First-principles data

ScCrAs2 (space group R-3m) by PBEsol -> heat of formation -0.70 eV atom⁻¹
monoclinic NbMoAs4 (space group P2/m, #10) by MACE-MPA-0 (machine-learned potential) -> heat of formation -0.41 eV atom⁻¹
NbWSnS6 (space group Cm) by vdW-DF3-opt2 (remark: doubtful: it includes the strain energy of another functional's geometry) -> heat of formation -0.74 eV atom⁻¹
KNaTl2O2 (space group Cm) by SevenNet-l3i5 (machine-learned potential) -> heat of formation -0.96 eV atom⁻¹
orthorhombic CaBi2O4 (space group Fdd2, #43) by PBEsol -> heat of formation -1.69 eV atom⁻¹
MoPt4 (space group I4/mmm) by r²SCAN -> heat of formation -0.21 eV atom⁻¹
Ca2MnI6 (space group P-31m), sheet, 1 layer by r²SCAN+rVV10 -> heat of formation -1.71 eV atom⁻¹
orthorhombic Ta6W5Co (space group Immm, #71) by PET-OMat-S (machine-learned potential) -> heat of formation -0.09 eV atom⁻¹
monoclinic InGa2Te2Se (space group Cm, #8), two-dimensional structure, 1-layer by PET-MAD-S 1.6+D3(BJ) (machine-learned potential) -> heat of formation -0.43 eV atom⁻¹
Hf3SnO8 (space group P-43m) by WC (remark: doubtful: it includes the strain energy of another functional's geometry) -> heat of formation -3.08 eV atom⁻¹
monoclinic BaGaSnSb3 (space group P21/m, #11) by r²SCAN (remark: doubtful: it includes the strain energy of another functional's geometry) -> heat of formation -0.39 eV atom⁻¹
tetragonal Zr3Ge2 (space group P4/mbm, #127) by r²SCAN -> heat of formation -0.90 eV atom⁻¹
rhombohedral Zr4SO3H4Br4 (space group R3m, #160) by revTPSS (remark: doubtful: it includes the strain energy of another functional's geometry) -> heat of formation -1.65 eV atom⁻¹
tetragonal In4PAs2Sb (space group I-42m, #121) by PBEsol -> heat of formation -0.16 eV atom⁻¹
Sc4InBiN2 (space group P-6m2) by BEEF-vdW (remark: doubtful: it includes the strain energy of another functional's geometry) -> heat of formation -1.12 eV atom⁻¹
Zr3MoVRuSi3 (space group Pm) by PET-OMat-S (machine-learned potential) -> heat of formation -0.75 eV atom⁻¹
orthorhombic Sr3PSb (space group Pmmn, #59) by HSE06 -> heat of formation -1.17 eV atom⁻¹
monoclinic Cu3AgCd2Si2Te8 (space group C2, #5) by PET-OMat-S (machine-learned potential) -> heat of formation -0.18 eV atom⁻¹
cubic YFeF6 (space group Fm-3m, #225) by HSE06 -> heat of formation -3.51 eV atom⁻¹
orthorhombic Cs4Au2AsP (space group Amm2, #38) by HSE06 -> heat of formation -0.51 eV atom⁻¹
tetragonal YSc2ZrSb2 (space group I4mm, #107) by MACE-MPA-0 (machine-learned potential) -> heat of formation -0.74 eV atom⁻¹
tetragonal CaAg2Zn2 (space group I4/mmm, #139) by PBEsol -> heat of formation -0.20 eV atom⁻¹
rhombohedral NaAcTe2 (space group R-3m, #166) by r²SCAN -> heat of formation -1.68 eV atom⁻¹
tolbachite (CuCl2), two-dimensional structure, 1-layer by LDA (remark: doubtful: it includes the strain energy of another functional's geometry) -> heat of formation -0.57 eV atom⁻¹